Simulation summary

compound; symmetry; functional; shear sound speed (polycrystalline) [km s⁻¹]; θD from elastic constants [K]
Cd3ZnSeSTe2; Cm; r²SCAN; 1.774; 192.6
Ba3SrZr2O8; Amm2; rigid-ion Morse (force field); 3.103; 402.6
Pb2AlGa3O8; P1; SevenNet-l3i5 (machine-learned potential); 2.275; 302.3
Mg4Zn2S3Te3; Cm; PET-OMAD-S (machine-learned potential); 2.050; 231.3
HfZrGe2O8; Cm; MACE-MPA-0 (machine-learned potential); 2.119; 302.1
Ti4AlSi4Ge3; C2; PET-OMat-S (machine-learned potential); 4.104; 545.8
Ti4Ta2NbMoC8; Pm; PET-OMAD-S (machine-learned potential); 4.343; 659.1
Mg2CdZnS2O2; Pm; MACE-MPA-0 (machine-learned potential); 2.674; 342.4
CaSn3Te4; Pm-3m; PET-MAD-S 1.6 (machine-learned potential); 1.954; 202.9
Cd3Hg3S3TeSe2; P31m; Stillinger-Weber (force field); 1.959; 216.6
ZrHf5C5N; Cm; PET-MAD-S 1.6 (machine-learned potential); 3.810; 539.7
KRb3Ta4O12; Cm; SevenNet-l3i5 (machine-learned potential); 2.103; 272.4